Computed values

Q: What does r2SCAN meta-GGA give for BaCdCu2Hg in F222?
A: The calculated energy gap is 0.00 eV.

Task: estimate the BEEF-vdW result for KSr3Zn2 in P4mm.
Answer: N(E) within ~0.2 eV of E_F 0.980 states/eV per atom

Q: What does GGA-PBEsol give for AlPSZn in R3m?
A: The Debye temperature Θ_D from the average sound velocity is 433.2 K.

Q: What does r2SCAN+D3(BJ)-ATM give for CdS2Zn in Pmc21?
A: The volume is 22.1 Å³/atom.

Task: estimate the rVV10 result for SnGe3S4 in Pm.
Answer: volume 23.1 Å³/atom

Q: What does PET-MAD-S 1.6 (machine-learned potential) give for Ge7Si in P-4m2?
A: The frequency of the lowest Γ-point optical mode (negative values denote imaginary frequencies) is 67.50 1/cm.

Task: estimate the r2SCAN meta-GGA result for O2Sc6TaV in Fm-3m.
Answer: formation energy from the elements -1.19 eV per atom

Q: What does r2SCAN meta-GGA give for Al4P3As in R-3m (remark: without LO-TO splitting)?
A: The highest optical phonon frequency at Γ is 376 1/cm.